DFT results

When BaSrSc2Te6 (space group Cm) is calculated with MVS (remark: doubtful), the hole conductivity effective mass (directional harmonic mean) is 0.572 m0. We ran GGA-PBEsol on Cl$_4$PbSr (space group P4/mmm) and found that its hole conductivity effective mass (directional harmonic mean) is 1.277 m0, its shear modulus (VRH average) is 13.80 GPa, its polycrystalline Young's modulus (Hill) is 37.17 GPa, its second-order elastic constant C$_{11}$ is 57.96 GPa and its second-order elastic constant C$_{12}$ is 39.27 GPa. When Pt$_2$S$_7$SnTeTi (space group Cm) is calculated with GGA-PBEsol (remark: doubtful: the gap is so narrow that the bands may be inverted), the hole conductivity effective mass (directional harmonic mean) is 0.551 m0. When CsLu$_2$O$_4$Rb (space group P$\bar{6}$m2) is calculated with N12, the hole conductivity effective mass (directional harmonic mean) is 1.739 m0. We ran r²SCAN on BiCl$_6$InK$_2$ (space group R3) and found that its hole conductivity effective mass (directional harmonic mean) is 0.484 m0. When Br$_2$Cs$_2$HfI$_4$ (space group C2/m) is calculated with r²SCAN (remark: doubtful), the hole conductivity effective mass (directional harmonic mean) is 0.920 m0. We ran r²SCAN on Sr2Cu3AgTe4 (space group C222) and found that its hole conductivity effective mass (directional harmonic mean) is 0.507 m0 and its highest phonon frequency at q = 0 for the cell used in the calculation is 150.3 cm⁻¹. We ran GGA-PBEsol on LiInS$_2$ (lithium indium disulfide) (space group R$\bar{3}$m) (remark: doubtful) and found that its hole conductivity effective mass (directional harmonic mean) is 0.694 m0. We ran GGA-PBEsol on N$_6$Ti$_2$Zn$_3$Zr (space group P31m) and found that its hole conductivity effective mass (directional harmonic mean) is 0.444 m0, its shear modulus (VRH average) is 60.07 GPa, its polycrystalline Young's modulus (Hill) is 163.6 GPa, its highest phonon frequency at q = 0 for the cell used in the calculation is 687.0 cm⁻¹, its alloy formation enthalpy from the P3m1 parent compounds ZnZrN$_2$ and ZnTiN$_2$ is 10.04 meV/atom and its Hill-averaged Poisson ratio is 0.361. We ran v2-sregTM on Ba2MgTeO6 (space group Fm-3m) (remark: doubtful) and found that its hole conductivity effective mass (directional harmonic mean) is 1.274 m0. When AsB$_5$N$_4$ (space group I$\bar{4}$) is calculated with GFN1-xTB (tight binding), the hole conductivity effective mass (directional harmonic mean) is 0.807 m0, the shear modulus (VRH average) is 247.8 GPa, the polycrystalline Young's modulus (Hill) is 581.4 GPa, the second-order elastic constant C$_{11}$ is 603.4 GPa and the second-order elastic constant C$_{12}$ is 114.5 GPa. When MgS$_4$TeZn$_4$ (space group R3m) is calculated with GGA-PBEsol, the hole conductivity effective mass (directional harmonic mean) is 0.280 m0. When InN$_2$Y (space group I4$_1$/amd) is calculated with MVS, the hole conductivity effective mass (directional harmonic mean) is 0.657 m0. When Ba$_2$FLuO$_3$ (space group P4/nmm) is calculated with r²SCAN, the hole conductivity effective mass (directional harmonic mean) is 1.469 m0. When NaInSTe (space group Cc) is calculated with r²SCAN (remark: doubtful), the hole conductivity effective mass (directional harmonic mean) is 1.044 m0. We ran r²SCAN on C$_3$Lu$_2$N$_6$ (space group C2/m) (remark: doubtful) and found that its hole conductivity effective mass (directional harmonic mean) is 1.415 m0. When Cs2ScAlTe4 (space group C2) is calculated with GAM, the hole conductivity effective mass (directional harmonic mean) is 1.055 m0. We ran GGA-PBEsol on BaO$_8$PdV$_2$ (space group P$\bar{3}$) and found that its hole conductivity effective mass (directional harmonic mean) is 2.375 m0, its shear modulus (VRH average) is 31.04 GPa, its polycrystalline Young's modulus (Hill) is 73.93 GPa, its second-order elastic constant C$_{11}$ is 70.34 GPa and its second-order elastic constant C$_{12}$ is 9.43 GPa. When CsRbSeZn (space group F$\bar{4}$3m) is calculated with GGA-PBEsol, the hole conductivity effective mass (directional harmonic mean) is 0.894 m0, the shear modulus (VRH average) is 8.15 GPa, the polycrystalline Young's modulus (Hill) is 20.94 GPa, the second-order elastic constant C$_{11}$ is 22.16 GPa and the second-order elastic constant C$_{12}$ is 13.22 GPa. We ran optB88-vdW on Cl$_4$GaSeTa (space group C2) and found that its hole conductivity effective mass (directional harmonic mean) is 0.569 m0. We ran LDA on AsGeMgP (space group I2$_1$2$_1$2$_1$) and found that its hole conductivity effective mass (directional harmonic mean) is 0.209 m0. When Rb3SbTe3 (space group R3m) is calculated with GGA-PBEsol, the hole conductivity effective mass (directional harmonic mean) is 0.848 m0, the shear modulus (VRH average) is 6.91 GPa, the polycrystalline Young's modulus (Hill) is 17.47 GPa, the second-order elastic constant C$_{11}$ is 19.13 GPa and the second-order elastic constant C$_{12}$ is 5.27 GPa. When Ca$_2$O$_6$ScTa (space group R$\bar{3}$) is calculated with GGA-PBEsol, the hole conductivity effective mass (directional harmonic mean) is 0.722 m0, the shear modulus (VRH average) is 37.66 GPa, the polycrystalline Young's modulus (Hill) is 104.8 GPa, the second-order elastic constant C$_{11}$ is 311.0 GPa and the second-order elastic constant C$_{12}$ is 130.0 GPa. When Ag$_2$HfRb$_2$S$_4$ (space group C222) is calculated with GGA-PBEsol, the hole conductivity effective mass (directional harmonic mean) is 0.838 m0, the shear modulus (VRH average) is 13.05 GPa, the polycrystalline Young's modulus (Hill) is 33.69 GPa, the Hill-averaged Poisson ratio is 0.290 and the polycrystalline longitudinal sound velocity is 3.020 km s⁻¹. We ran LDA on Be$_3$CdTe$_6$Zn$_2$ (space group P3m1) and found that its hole conductivity effective mass (directional harmonic mean) is 0.345 m0. We ran GGA-PBEsol on K$_3$Sc$_3$SeTe$_5$ (space group Cm) and found that its hole conductivity effective mass (directional harmonic mean) is 0.285 m0, its shear modulus (VRH average) is 20.63 GPa, its polycrystalline Young's modulus (Hill) is 51.45 GPa, its highest phonon frequency at q = 0 for the cell used in the calculation is 244.1 cm⁻¹, its alloy formation enthalpy from the R$\bar{3}$m parent compounds KScSe$_2$ and KScTe$_2$ is 7.758 meV/atom and its Hill-averaged Poisson ratio is 0.247. We ran GGA-PBEsol on AgReO4 (space group I-4) (remark: doubtful) and found that its hole conductivity effective mass (directional harmonic mean) is 5.177 m0. When SSc$_4$Se$_3$Te$_2$ (space group R3m) is calculated with r2SCAN+D3(BJ), the hole conductivity effective mass (directional harmonic mean) is 0.474 m0. When Ca$_3$PbS$_4$ (space group P4/mmm) is calculated with LDA, the hole conductivity effective mass (directional harmonic mean) is 0.137 m0, the shear modulus (VRH average) is 41.03 GPa, the polycrystalline Young's modulus (Hill) is 102.0 GPa, the Hill-averaged Poisson ratio is 0.243 and the polycrystalline longitudinal sound velocity is 5.383 km s⁻¹. We ran GGA-PBEsol on Cs2TaSI5 (space group I4mm) and found that its hole conductivity effective mass (directional harmonic mean) is 0.752 m0, its shear modulus (VRH average) is 5.83 GPa, its polycrystalline Young's modulus (Hill) is 14.81 GPa, its second-order elastic constant C$_{11}$ is 23.34 GPa, its second-order elastic constant C$_{12}$ is 3.76 GPa and its second-order elastic constant C$_{13}$ is 6.98 GPa. We ran r²SCAN on O$_3$PdSr (space group P6$_3$mc) and found that its hole conductivity effective mass (directional harmonic mean) is 2.408 m0 and its highest phonon frequency at q = 0 for the cell used in the calculation is 632.3 cm⁻¹. We ran OFR2 on CdPb$_2$Se$_4$Sn (space group R3m) and found that its hole conductivity effective mass (directional harmonic mean) is 0.237 m0.